First-principles data

According to r2SCAN, LuGaO3 (No. 10) (remark: doubtful) has a direction-averaged hole mass m_h (harmonic mean) of 2.499 m0.
According to rVV10, C20H17N3O3 (No. 1) (at 4 GPa) (remark: doubtful: the cell isn't fully relaxed) has a direction-averaged hole mass m_h (harmonic mean) of 3.660 m0.
At the PBEsol level, Ti2ZrPb3O9 (No. 123) (at 3 GPa) shows a direction-averaged hole mass m_h (harmonic mean) of 0.413 m0.
At the PBEsol level, Li4HF3 (Pm-3m) (-0.75% uniaxial strain along [111]) shows a direction-averaged hole mass m_h (harmonic mean) of 1.937 m0, a strain energy of 0.192 meV per atom and a σ (uniaxial, tension positive) of -0.992 GPa.
At the HSE06 level, FeLiBr2I2 (No. 5) (remark: doubtful) shows a direction-averaged hole mass m_h (harmonic mean) of 2.438 m0.
At the GLLB-SC level, TlKO (No. 12) (+1.6% uniaxial strain along [100], other dimensions held) shows a direction-averaged hole mass m_h (harmonic mean) of 1.848 m0.
According to PBEsol, ordered In0.4Ga0.6P0.8Sb0.2 (No. 8) (+1.2% uniaxial strain along [010]) has a direction-averaged hole mass m_h (harmonic mean) of 0.124 m0, a strain energy of 0.996 meV per atom and a σ (uniaxial, tension positive) of 1.174 GPa.
According to PBEsol, Al2PoTe2 (No. 44) has a direction-averaged hole mass m_h (harmonic mean) of 0.524 m0, a VRH shear modulus G of 15.87 GPa, a Young's modulus E in the Hill approximation of 39.70 GPa, a Poisson's ratio (Voigt–Reuss–Hill average) of 0.251 and a polycrystalline longitudinal sound velocity of 2.982 km s⁻¹.
At the HSE06 level, NiAs-type BaO (-1% biaxial strain in the (10-10) plane) (remark: doubtful: two programs disagree under PBEsol) shows a direction-averaged hole mass m_h (harmonic mean) of 0.834 m0.
At the rSCAN level, Cs2AgAuCl6 (I4/mmm) (+0.8% uniaxial strain along [001]) shows a direction-averaged hole mass m_h (harmonic mean) of 0.375 m0.
According to r²SCAN+D3(BJ), YOBr (No. 129) has a direction-averaged hole mass m_h (harmonic mean) of 0.971 m0.
At the rev-vdW-DF2 level, beta-GaS (No. 194) shows a direction-averaged hole mass m_h (harmonic mean) of 0.379 m0.